Q: What does r2SCAN meta-GGA give for Sc$_6$FeCo (I4/mmm, no. 139)?
A: The absorption cross section per unit volume of a small sphere in water from 400 to 700 nm is 16 μm²/μm³ and the absorption cross section per unit volume of a small sphere in water from 700 to 1350 nm is 6.1 μm²/μm³.

Task: estimate the r2SCAN meta-GGA result for CaPd$_8$Zn$_4$ (I4/mmm, no. 139).
Answer: absorption cross section per unit volume of a small sphere in water from 400 to 700 nm 18 μm²/μm³ and absorption cross section per unit volume of a small sphere in water from 700 to 1350 nm 5.9 μm²/μm³

Task: estimate the r2SCAN meta-GGA result for Ti$_5$In$_2$C$_3$ (R$\bar{3}$m, no. 166).
Answer: absorption cross section per unit volume of a small sphere in water from 400 to 700 nm 13 μm²/μm³ and absorption cross section per unit volume of a small sphere in water from 700 to 1350 nm 5.3 μm²/μm³

Task: estimate the r2SCAN meta-GGA result for Y$_2$MgNi (P4/mmm, no. 123).
Answer: absorption cross section per unit volume of a small sphere in water from 400 to 700 nm 23 μm²/μm³ and absorption cross section per unit volume of a small sphere in water from 700 to 1350 nm 7.8 μm²/μm³

Task: estimate the r2SCAN meta-GGA result for CrB-type PrNi.
Answer: absorption cross section per unit volume of a small sphere in water from 400 to 700 nm 14 μm²/μm³ and absorption cross section per unit volume of a small sphere in water from 700 to 1350 nm 4.8 μm²/μm³

Q: What does r2SCAN meta-GGA give for LaCu$_2$As$_2$O$_4$Se$_2$ (C2/m, no. 12)?
A: The absorption cross section per unit volume of a small sphere in water from 400 to 700 nm is 8.3 μm²/μm³ and the absorption cross section per unit volume of a small sphere in water from 700 to 1350 nm is 1.2 μm²/μm³.

Q: What does r2SCAN meta-GGA give for Pd3AgS (Pma2)?
A: The absorption cross section per unit volume of a small sphere in water from 400 to 700 nm is 21 μm²/μm³ and the absorption cross section per unit volume of a small sphere in water from 700 to 1350 nm is 7.4 μm²/μm³.

Q: What does r2SCAN+U give for YNiO$_3$ (R$\bar{3}$c, no. 167)?
A: The absorption cross section per unit volume of a small sphere in water from 400 to 700 nm is 17 μm²/μm³ and the absorption cross section per unit volume of a small sphere in water from 700 to 1350 nm is 16 μm²/μm³.

Task: estimate the r2SCAN meta-GGA result for Ru3AuAl4 (Pmmm).
Answer: absorption cross section per unit volume of a small sphere in water from 400 to 700 nm 15 μm²/μm³ and absorption cross section per unit volume of a small sphere in water from 700 to 1350 nm 8.6 μm²/μm³

Q: What does r2SCAN meta-GGA give for Sr2MgPd2 (C2/m)?
A: The absorption cross section per unit volume of a small sphere in water from 400 to 700 nm is 31 μm²/μm³ and the absorption cross section per unit volume of a small sphere in water from 700 to 1350 nm is 7.2 μm²/μm³.

Task: estimate the r2SCAN meta-GGA result for La$_4$PdGe$_2$ (I$\bar{4}$2d, no. 122).
Answer: absorption cross section per unit volume of a small sphere in water from 400 to 700 nm 16 μm²/μm³ and absorption cross section per unit volume of a small sphere in water from 700 to 1350 nm 4.7 μm²/μm³

Q: What does r2SCAN+rVV10 give for antiperovskite Sr3SnO (Pm-3m)?
A: The absorption cross section per unit volume of a small sphere in water from 400 to 700 nm is 12 μm²/μm³ and the absorption cross section per unit volume of a small sphere in water from 700 to 1350 nm is 4.5 μm²/μm³.

Q: What does r2SCAN meta-GGA give for MgHfZn17 (R3m)?
A: The absorption cross section per unit volume of a small sphere in water from 400 to 700 nm is 7.9 μm²/μm³ and the absorption cross section per unit volume of a small sphere in water from 700 to 1350 nm is 3.2 μm²/μm³.

Task: estimate the r2SCAN+rVV10 result for Ba$_3$PdAs$_4$ (Immm, no. 71).
Answer: absorption cross section per unit volume of a small sphere in water from 400 to 700 nm 10 μm²/μm³ and absorption cross section per unit volume of a small sphere in water from 700 to 1350 nm 3.1 μm²/μm³

Q: What does r2SCAN meta-GGA give for Sr$_2$Pd$_3$Cu (P6$_3$/mmc, no. 194)?
A: The absorption cross section per unit volume of a small sphere in water from 400 to 700 nm is 19 μm²/μm³ and the absorption cross section per unit volume of a small sphere in water from 700 to 1350 nm is 5.7 μm²/μm³.

Q: What does r2SCAN meta-GGA give for ZrMnSn (P63/mmc)?
A: The absorption cross section per unit volume of a small sphere in water from 400 to 700 nm is 14 μm²/μm³ and the absorption cross section per unit volume of a small sphere in water from 700 to 1350 nm is 5.6 μm²/μm³.